First-principles data

Within PET-OMat-S (machine-learned potential), RhPd6Pt2 in Immm is found to have a polycrystalline transverse sound velocity of 1.962 km s⁻¹ and a Debye temperature (elastic) of 265.7 K. Within DSH, ilmenite-type ZnGeO3 in R-3 is found to have a calculated largest gap near E_F of 5.782 eV and a calculated HOMO-LUMO gap of 5.782 eV. Within PET-OMat-S (machine-learned potential), Co5Ni7B4 in P1 is found to have a polycrystalline shear modulus in the Voigt-Reuss-Hill approximation of 75.37 GPa, a Young's modulus E in the Hill approximation of 204.4 GPa, a maximum zone-centre phonon frequency ω_max of the modelled cell of 519.1 cm^-1, a Poisson's ratio (Voigt–Reuss–Hill average) of 0.356, a v_L (polycrystal) of 6.336 km s⁻¹ and a polycrystalline transverse sound velocity of 2.994 km s⁻¹. Br substituting for Se (site 1 of 2) in Zn3Se2Te in P3m1 (1 in 8) was studied in GGA-PBEsol, where its energy of substitution equals 1.11 eV. The (11-20) surface of TiMo2SiC4 in P3m1 (5.0 Å film) was studied in HSE06, where its calculated minimum direct band gap equals 0.302 eV. Ba2Sn3O8 in C2/m was studied in GGA-PBEsol, where its average electron effective mass equals 0.37 m_e. Within HSE06, Au_Cu (next to 6 Al and 6 Cu) in AgCu4Al3 in P3m1 (25% Au) is found to have an electronic DOS in a window of about ±0.4 eV centered on the Fermi energy of 0.244 states/eV per atom. Sn3Ge2Se10 in C2/m was studied in rVV10, where its bulk modulus B_0 equals 36 GPa. PdCu2 in I4/mmm was studied in GGA-PBEsol, where its average volume per atom equals 12.4 Å³ per atom. Au_Cu (site 1 of 3) in Ca2Cu4Ga3Si in P-4m2 (12.5% Au) was studied in HSE06, where its electronic DOS in a window of about ±0.4 eV centered on the Fermi energy equals 0.336 states/eV per atom. Within GGA-PBEsol, V substituting for Ru in LiAg3Ru2O6 in C2/m (1 in 6) is found to have an electronic DOS in a window of about ±0.4 eV centered on the Fermi energy of 0.407 states/eV per atom, a degree of spin polarisation around E_F of -45.92 %, a total magnetization of the cell of 8.997 μ_B and a maximum local spin moment of 1.174 μ_B. Neutral V_O in a sheet of ZrP2O6F2 (33-atom cell) was studied in GGA-PBEsol (remark: doubtful), where its E_vac − E_VBM equals 7.45 eV.